First-principles data

C-site S adjacent to Si-site Ga in 4H-SiC (4H polytype, charge 0, spin 1/2, on the hexagonal site of C and the hexagonal site of Si, about C1 symmetry, nucleus: C with 4 Si at 1.87 to 1.90 Å, 4.52 Å from the atom with the most spin) was studied in PBEsol on HSE06 geometries (remark: may not be the lowest state of this charge; the cell is far too small for this state; sensitive to the k-mesh), where its spin density integrated over the atom's Voronoi cell equals 0.011 electrons.
Within DD-PBE0 on HSE06 geometries, Zr-site Nb adjacent to O-site Cl in baddeleyite (ZrO<sub>2</sub>) (charge -1, spin 1/2, on the O site with 3 Zr at a mean 2.09 Å, about C1 symmetry, nucleus: Zr with 7 O at 2.06 to 2.30 Å, 3.4 Å from the atom with the most spin) is found to have a spin density integrated over the atom's Voronoi cell of 0.002 electrons.
Within HSE06, Lu on Hf's site next to Zr on Hf's site in monoclinic HfO2 in P21/c (charge +1, spin 1, about C1 symmetry, nucleus: Lu with 7 O at 2.13 to 2.43 Å, part of the defect, 2.25 Å from the atom with the most spin) is found to have a spin density integrated over the atom's Voronoi cell of 0.006 electrons, a PAW-sphere s spin population of the atom of -0.002 electrons, a PAW-sphere p spin population of the atom of 0.002 electrons, a d contribution to the site's PAW-sphere spin magnetisation of -0.004 electrons and a f-electron spin density integrated over the atomic PAW sphere of 0.011 electrons.
A H interstitial defect adjacent to O-site F in cubic Y<sub>2</sub>O<sub>3</sub> (charge -1, spin 1/2, about C1 symmetry, nucleus: Y with 6 O at 2.25 to 2.37 Å, 3.74 Å from the atom with the most spin) was studied in PBEsol on HSE06 geometries, where its spin density integrated over the atom's Voronoi cell equals 0.121 electrons.
Substitutional S adjacent to substitutional Bi in Ge (at the measured lattice, charge 0, spin 1/2, about Cs symmetry, nucleus: Ge with 3 Ge at 2.44 to 2.47 Å and 1 S at 2.67 Å, with the most spin) was studied in PBEsol on HSE06 geometries (remark: this charge is never the stable one; sensitive to the k-mesh), where its spin density integrated over the atom's Voronoi cell equals 0.264 electrons.
Within r2SCAN on HSE06 geometries, Ge-site Rh in tetragonal GeO<sub>2</sub> (charge 0, spin 1/2, about D2h symmetry, nucleus: Rh with 6 O at 1.93 to 1.95 Å, part of the defect and with the most spin) is found to have a spin density integrated over the atom's Voronoi cell of 0.622 electrons.
O-site N adjacent to O-site F in zircon-type HfSiO<sub>4</sub> (charge -1, spin 1/2, about Cs symmetry, nucleus: F with 2 Hf at 2.04 to 2.29 Å, part of the defect, 2.57 Å from the atom with the most spin) was studied in PBEsol on HSE06 geometries (remark: this charge is never the stable one), where its spin density integrated over the atom's Voronoi cell equals 0.000 electrons.
Al-site Zr adjacent to Al-site Ti in AlN (charge 0, spin 1, about Cs symmetry, nucleus: Zr with 5 N at 2.03 to 2.70 Å, part of the defect, 2.81 Å from the atom with the most spin) was studied in DD-PBE0 on HSE06 geometries (remark: the ground state is unsure), where its spin density integrated over the atom's Voronoi cell equals 0.397 electrons.